Simulation summary

We ran LAK on r2SCAN geometries on InSb (F-43m) with N on 3.12% of the Sb sites (4.5×10²⁰ cm⁻³) (periodic array of neutral dopants, at the undoped r2SCAN+rVV10 lattice, no spin-orbit coupling) (remark: not checked against measurements; the doped cell's gap is inverted; the doped cell is a semimetal) and found that its shift of the lowest split CBM level upon doping is -0.585 eV, its unfolded spectral weight of the lowest component of the split conduction band minimum is 58 %, its doping-induced energy shift of the second level from the bottom of the split CB edge manifold is 0.428 eV and its spectral weight of the second-lowest level formed by splitting of the conduction band edge E<sub>c</sub> is 30 %.

When a Cl atom (bonded to Ta, and to Ti of the surface) of intact adsorbed TaCl5 on O/TiN(111) (1 ML in bulk-continuation N sites, 1/3 of the O present as OH) (surface concentration Γ = 1.08 nm⁻²) is calculated with PBEsol ΔSCF on r2SCAN+rVV10 geometries (remark: its lab check passed, but had no case like this; an idealized termination; a bond of the surface opens), the Cl 2p3/2 core-level binding energy relative to E<sub>F</sub> (calibrated against one experimental peak) is 199.53 eV.

When the Pb<sub>Al</sub> defect in sapphire (alumina) (lowest-energy structure taken separately for each charge) is calculated with r²SCAN (remark: not checked against measurements), the V<sub>rel</sub> (q = 0) is 15.7 Å3.

We ran LAK on r2SCAN geometries on an In atom (bonded to 5 O; 3.96 Å from the defect) at an O vacancy holding one H (charge +1; as H on metal; the missing O was bonded to 2 In and 1 Ga; nearest metals Ga at 2.0 Å, In at 2.3 Å, In at 2.7 Å, Zn at 3.7 Å and Ga at 3.8 Å) in amorphous 10:1:1 indium-gallium-zinc oxide (remark: such values missed their lab check, which had only other elements; a learned potential made the glass; the sign means little, as η is near 1) and found that its C_Q(¹¹⁵In) is 196 MHz.

When As-on-Al substitution in the As core of the 30° partial dislocation (Shockley type) in aluminum arsenide [#216] (Burgers vector 1/6⟨112⟩, line along ⟨110⟩, glide plane (111), core structure: glide set, with its core atoms paired along the line, one defect per 16.1 Å of line) is calculated with HSE06 on r2SCAN geometries (remark: the same calculation in r2SCAN missed its lab check in Si), the defect–dislocation interaction energy at E<sub>F</sub> = E<sub>g</sub>/2 above the VBM, attraction counted as positive, charge 0 at the core and +1 in bulk is 0.74 eV, the defect–dislocation interaction energy at defect charge q = +1, with attraction counted as positive is 0.09 eV and the defect–dislocation interaction energy at defect charge q = 0, with attraction counted as positive is 0.82 eV.

When the etch step (*O)2SiF2 + Cl2(g) → (*O)SiClF2 + *OCl (Cl2 breaking the Si-O back bond; once the site has reacted with 1 HF) on noncrystalline SiO<sub>2</sub> surface with 4.1 OH per 100 Å² (attack on the 1.60 Å bond of the Si with pre-reaction bonds to F (1.57, 1.58 Å) and O (1.60, 1.61 Å), in a cell of 1.45 nm²) is calculated with transition-state theory on RPBE//r2SCAN+rVV10 (remark: r2SCAN+rVV10 missed its lab check on barriers; a higher saddle may lie on the way; a lower path may exist; a spin crossing wasn't calculated; one patch of a glass that a learned potential made; one site of one small amorphous model; the surface is metastable, as it has a lower form), the log10 of the reaction rate per free site in s⁻¹ from the gas phase at 1 Torr and 25 °C is -58.9, the log10 of the reaction rate per free site in s⁻¹ from the gas phase at 1 Torr and 250 °C is -32.7 and the log10 of the reaction rate per free site in s⁻¹ from the gas phase at 1 Torr and 600 °C is -18.5.

When a bilayer of SnSSe (Se-Sn-S from the bottom) on GaSe midway between AbbA BcA and AbbA CaB stacking (stacking written from the bottom layer up, anion sites capitalized, lattice mismatch fully accommodated by strain) is calculated with r2SCAN+rVV10 (remark: not checked against measurements), the ΔE<sub>stack</sub> (reference: AbbA BcA) is 15.51 meV per unit cell, the interlayer separation measured between the facing planes of atoms is 3.375 Å and the ΔV (top vacuum − bottom vacuum) is -336.1 mV.

We ran r²SCAN on Cr<sub>i</sub> migration in Ta<sub>4</sub>N<sub>3</sub> [#139] (vacancy-ordered rock-salt structure) and found that its Bader charge of Cr in the lowest-energy configuration is 0.07 e, its magnetic moment of the chromium atom in the minimum-energy configuration is 0 Bohr magnetons, its relaxation volume in the lowest-energy state is 12.8 Å3, its minimum Cr-N distance in the ground state is 2.19 Å and its minimum Cr-Ta distance in the ground state is 2.25 Å.

When N on O's site next to Y on Zr's site in HfZrO4 [Pc] (polar orthorhombic phase, Hf and Zr in alternate (001) planes, charge +2, on the O site with 2 Hf at 2.04 to 2.13 Å and 1 Zr at 2.17 Å) is calculated with r²SCAN (remark: such values missed their lab check), the initial-state O 1s core-level binding-energy shift relative to the perfect crystal (single atom 2.9 Å from the defect center, lower value of the 2 inequivalent sites at that distance) is -0.19 eV, the initial-state chemical shift of the oxygen 1s binding energy, referenced to the perfect lattice, for the atom with the higher value of 2 distinct kinds lying 2.9 Å from the centre of the defect is 0.40 eV, the initial-state shift in O 1s core-electron binding energy (ΔCEBE) from its perfect-crystal value, for a single atom 3.2 Å from the defect center is 0.51 eV, the initial-state shift in O 1s core-electron binding energy (ΔCEBE) from its perfect-crystal value, for a single atom 3.3 Å from the defect center is 0.29 eV, the initial-state shift in O 1s core-electron binding energy (ΔCEBE) from its perfect-crystal value, for a single atom 3.6 Å from the defect center is -0.07 eV and the initial-state O 1s core-level binding-energy shift relative to the perfect crystal (single atom 3.8 Å from the defect center, lower value of the 2 inequivalent sites at that distance) is 0.26 eV.

When Au₁ on 3% biaxially strained (tensile) monolayer MoS<sub>2</sub> is calculated with HSE06+D3(BJ)//r2SCAN+rVV10 (remark: the same calculation in r2SCAN+rVV10 missed its lab check on metal adatoms), the adatom adsorption energy E<sub>ads</sub> (gas-phase atom as zero, negative if bound) is -0.955 eV.

We ran PBE0-D3(BJ)/SMD//B3LYP-D4 on the wet-etch reaction in which liquid water breaks the Si-Si bond of silicon modeled as a Si(OH)<sub>3</sub>-Si(SiH<sub>3</sub>)<sub>3</sub> cluster (associative route in pure H₂O, 3 explicit waters in addition to the reactants) (remark: this method missed its lab check; in ωB97M-V/SMD it lies below a neighboring minimum, so is no barrier from that side) and found that its Gibbs free energy change at 25 °C from the separated reactants to transition state 1 (Si-O bond-forming step) is 62.7 kJ/mol.

We ran TASK on r2SCAN geometries on calcium-doped P6₃mc ZnO with 1.39% substitution on the zinc sublattice (5.9×10²⁰ dopant atoms/cm³) (neutral dopants in a periodic supercell, undoped r2SCAN lattice parameters, without SOC) (remark: not checked against measurements) and found that its energy shift of the top of the valence band on doping, with the cores of the host atoms lined up is -0.001 eV, its retained spectral weight at the valence band maximum (VBM) is 98 %, its calcium character of the valence band edge is 0.1 %, its shift of the conduction band minimum on doping, referenced to the host atomic cores is 0.048 eV, its retained spectral weight at the conduction band minimum (CBM) is 98 % and its Ca share of the CB edge is 0.2 %.

When the reaction CCl4(g) → CCl3* + Cl* (dissociative adsorption; CCl3 goes to the As atom and Cl to the Ga atom) at two bonded surface atoms (bare Ga and bare As) on clean GaAs(110) (1.35 nm² cell) is calculated with r2SCAN+rVV10 (remark: this method missed its lab check on barriers), the activation energy from the adsorbed state is 0.43 eV, the relative energy of the transition state (zero = separated reactants) is -0.02 eV, the E<sub>a</sub>,rev is 2.10 eV and the ΔE‡_overall, largest rise from any state to a subsequent one is 0.43 eV.

We ran rev-vdW-DF2 on the reaction Zr(CH3)2Cp2* → Zr(cyclo[CCHCHCHCH])(CH3)2(Cp)* + H* on Al-terminated D023-ZrAl3(110) (remark: this method missed its lab check) and found that its activation energy from the adsorbed reactant is 0.75 eV and its apparent activation energy relative to the gas-phase reactant is 0.00 eV.

We ran PBE0-D3(BJ)/SMD//B3LYP-D4 with no outer waters on [TiO(H<sub>2</sub>O)<sub>5</sub>]²⁺(aq) + C<sub>6</sub>H<sub>6</sub>O(aq) ⇌ [Ti(C<sub>6</sub>H<sub>5</sub>O)(OH)(H<sub>2</sub>O)<sub>4</sub>]²⁺(aq) + H<sub>2</sub>O (ligand, in any protonation state: phenolate) (remark: not checked against measurements, and ωB97M-V/SMD's mean absolute error on binding constants is 9.3 log units) and found that its log K at 25 °C is -1.1.

When wurtzite CdS (P63mc) with Ga on 6.25% of the Cd sites (1.2×10²¹ cm⁻³) (periodic array of neutral dopants, at the undoped r2SCAN+rVV10 lattice, no spin-orbit coupling) is calculated with HSE06 on r2SCAN geometries (remark: this method missed its lab check), the optical effective mass for E ∥ c (pure host, rigid bands, equal electron count) is 0.460 m_e and the m*<sub>opt</sub> ⊥ c (undoped host, rigid bands, same n) is 0.493 m_e.

When the splitting of adsorbed SiBr<sub>2</sub>N(CH<sub>3</sub>)<sub>2</sub> into adsorbed SiBrN(CH<sub>3</sub>)<sub>2</sub> and one bromine adatom on the silicon-terminated (210) face of HfSi (axis lengths b < c < a) is calculated with r2SCAN+rVV10//rev-vdW-DF2 (remark: the same calculation in rev-vdW-DF2 missed its lab check; a bond is so stretched that an adsorbate may be little more than its pieces; no saddle was found on the path), the energy barrier of the proposed pathway from the adsorbed reactant is 0.00 eV.

When a C atom (bonded to H and 2 C, and to Ru of the surface; C-C 1.44 to 1.46 Å, C-surface Ru 2.24 Å) of intact adsorbed Ru(acac)3 on clean Ru(0001) (surface concentration Γ = 0.63 nm⁻²) is calculated with RPBE ΔSCF on r2SCAN+rVV10 geometries (remark: not checked against measurements; partly dissociated, with a bond stretched by over 18%), the shift in C 1s core ionisation energy (binding energy plus adsorbate-free surface work function) relative to carbon attached to 4 H in CH<sub>4</sub> gas is -1.71 eV.

We ran HSE on the F<sub>O</sub>-V<sub>Ga</sub> associate in monoclinic gallium oxide (Ga site: 4-fold O coordination, mean distance 1.84 Å, O site: 3-fold Ga coordination, mean distance 1.91 Å, net moment 2 μB (q = 0) and 1 μB (q = -1)) and found that its ΔQ (0/-1) is 2.60 amu^½ Å and its peak atomic displacement for the 0/-1 charge-state pair is 0.23 Å.

We ran r2SCAN+rVV10 on initially clean anatase TiO<sub>2</sub>(001) after substitution of 7.0 O atoms per nm², each by 2 Br (periodic surface cell, 1.28 nm² in area) (remark: a rebuilt layer, which a real surface needn't reach; the starting surface has a lower form) and found that its mean net atomic charge (Bader) of added Br with 1 Ti neighbors is -0.47 e and its mean Br-Ti bond distance for added Br coordinated to 1 Ti is 2.356 Å.

When an O atom (bonded to 3 Hf at 2.00 to 2.10 Å; 2.3 Å from the defect's centre; 3.2 Å into the amorphous HfO2 from the interface) at an O vacancy (charge +2; 5.5 Å into the amorphous HfO2 from the interface) in a stack of non-crystalline HfO<sub>2</sub> layer over a non-crystalline In<sub>3</sub>GaZn<sub>2</sub>O<sub>8</sub> underlayer is calculated with HSE (remark: one small model of the interface; includes a wider rearrangement of the stack; atoms move off their sites), the ground-state O partial charge from intrinsic atomic orbitals is -0.74 e.

We ran PBE0-D3(BJ)//ωB97X-D3(BJ) on the gas-phase ligand exchange Nb((CH3)3CN)(N(CH3)2)3 + Al(CH3)2Cl → Nb((CH3)3CN)(N(CH3)2)2Cl + Al(N(CH3)2)(CH3)2 (remark: not checked against measurements) and found that its enthalpy of reaction at 298 K is -24.9 kJ/mol.

We ran harmonic transition-state theory on optB88-vdW//rev-vdW-DF2 on the CH<sub>3</sub>OH* → CH<sub>3</sub>O* + H* step on iridium(111) carrying 2.5 preadsorbed N,N'-dimethylacetamidinate (Me-amd) ligands per nm² (1.61 nm² cell, Me-amd: N,N'-dimethylacetamidinate) (remark: the same calculation in rev-vdW-DF2 missed its lab check on clean surfaces' barriers) and found that its log10(k<sub>1</sub>/s⁻¹), forward step, T = 200 °C is 5.4, its log10(k<sub>1</sub>/s⁻¹), forward step, T = 300 °C is 6.4, its log10(k<sub>1</sub>/s⁻¹), forward step, T = 400 °C is 7.2 and its base-10 logarithm of the per-site reverse rate constant in s⁻¹ at 300 °C and unit coverages is 8.5.

We ran harmonic transition-state theory on r2SCAN+rVV10//rev-vdW-DF2 on *AlH(CH<sub>3</sub>)<sub>2</sub> decomposition to *AlH(CH<sub>3</sub>) + *CH<sub>3</sub> over the Al-terminated (110) facet of Al<sub>3</sub>Ta already covered by 17.9 Ta adatoms per nm² (slab area 1.4 × 10⁻¹⁴ cm² per cell) (remark: the same calculation in rev-vdW-DF2 missed its lab check on clean surfaces' barriers; an adsorbed state may be short-lived; the barrier may be too high, as the path starts above the reactants' lowest state; further bonds break past the saddle) and found that its base-10 logarithm of the per-site reverse rate constant in s⁻¹ at 300 °C and unit coverages is 3.8.

When the second transition structure in the reaction where the HF<sub>2</sub>⁻ anion cleaves the Si–N bond of Si(NH<sub>2</sub>)<sub>3</sub>–NH<sub>2</sub> (a molecular model of silicon nitride) in water (6 further explicit waters, etchant at 1 mol/L, associative path; at this point: Si-N breaks) is calculated with ωB97M-V/SMD//B3LYP-D4, the WBI(Si–N_leaving) is 0.07, the charge of the central Si in Knizia's intrinsic atomic orbital scheme is 1.85 e and the intrinsic atomic orbital (IAO) charge of the departing nitrogen is -0.86 e.

When an O atom (neighbours Zn at 1.94 Å (which has 3 O), Zn at 2.01 Å (4 O), Zn at 2.02 Å (4 O), Zn at 2.15 Å (4 O); 1.52 Å from the defect) at an O vacancy (charge +2; the missing O was bonded to 4 Zn; nearest metals Zn at 1.8 Å, Zn at 1.9 Å, Zn at 2.0 Å, Zn at 2.1 Å and Zn at 3.0 Å) in indium zinc oxide (amorphous, 1 In per 3 Zn) (broadened by 1 eV, energy scale aligned to the experimental peak of ZnO) is calculated with LAK with a full core hole on r2SCAN geometries (remark: not checked against measurements; a learned potential made the glass), the O K-edge XAS peak cross-section (1st of 3 peaks) is 1.01 Mb, the cross section at the 2nd of 3 maxima in the O K-edge NEXAFS is 0.83 Mb and the photoabsorption cross-section σ at the 3rd of 3 O K-edge peaks is 0.52 Mb.

When the C<sub>Se</sub> defect in Zn<sub>4</sub>SeS<sub>3</sub> [#215] (atomically ordered alloy) is calculated with G0W0@r2SCAN + r2SCAN relaxation energies (remark: a charge may not be stable; an unsure finite-size correction; the host's gap may be too narrow; not converged with the cell's size; not checked against measurements), the (+4/+3) CTL above the VBM is 0.35 eV.

When a Si atom (in SiH2; bonded to 2 H, and to 3 W of the surface) of reacted SiH3Cl (split into SiH3 (on W) and Cl (on W)) on clean W(110) (surface concentration Γ = 0.88 nm⁻²) is calculated with r2SCAN on r2SCAN+rVV10 geometries (remark: other products may be lower), the ground-state partial charge on Si from Bader analysis is 1.24 e, the Bader charge on Si in the core-hole state, including the charge of the hole is 0.21 e and the ΔN<sub>Bader</sub> of the adsorbate (core-hole state minus ground state, overestimates charge transfer) is 1.40.

When Si-O scission by HF(aq) in SiF<sub>3</sub>-OSn(OH)<sub>3</sub> (Sn silicate cluster) (explicit solvation by 3 further H2O, 1 mol dm⁻³ etchant, by an associative mechanism) is calculated with ωB97M-V/SMD//B3LYP-D4 (remark: this method missed its lab check; the change with temperature is unreliable; the metal has fewer neighbors than in many solids, so may react far more easily than its film; the metal may hold too few waters; forms with a further bridge, which can be much lower, were left out), the largest free energy barrier at 80 °C measured from the reactants or any preceding minimum is 27.7 kJ/mol and the lg(k/s⁻¹) per bond from Eyring theory at 80 °C and c(etchant) = 1 mol/L is 8.8.

When a Si atom (bonded to 1 H at 1.50 Å, 2 O at 1.63 to 1.65 Å and 1 Si at 2.41 Å; bonded to the added H; 0.4 Å into the amorphous SiO2 from the Si/SiO2 interface at the channel's upper face) at interstitial H (charge -1; 1.4 Å into the amorphous SiO2 from the Si/SiO2 interface at the channel's upper face) in a stack of HfO<sub>2</sub>/SiO<sub>2</sub> bilayer on (001) silicon is calculated with HSE06 ΔSCF (remark: atoms' shifts narrowly missed their lab check; one small model of the interface; the frozen core made Si's shifts 12% too large in test molecules; includes this model's interface dipole), the Si 2p binding energy minus its mean over interior atoms of the silicon without the defect is 1.67 eV.

When the As<sub>B</sub>-Be<sub>B</sub> associate in zinc-blende boron arsenide (charge +1, atom: Be with 4 As at 2.12 to 2.13 Å, part of the defect) is calculated with PBEsol ΔSCF on r2SCAN geometries (remark: such values missed their lab check, which had only other elements; one k-point can split like atoms by about 0.3 eV), the Be 1s core-level binding energy shift relative to substitutional Be on the B site in charge state -1 is 0.89 eV.

We ran PW6B95-D3(BJ)//ωB97X-D3(BJ) on the reactant complex of the gas-phase reaction Hf(CH3O)(MeCp)2(CH3) + HOSiH2OSiH2OH → Hf(OSiH2OSiH2OH)(CH3O)(MeCp)2 + CH4 (singlet; path: direct proton transfer from the second OH; second reactant: a molecular model of a pair of neighbouring silanols; surface modeled: silica) (remark: not checked against measurements) and found that its H − H(separated reactants) at 298 K is -54.8 kJ/mol.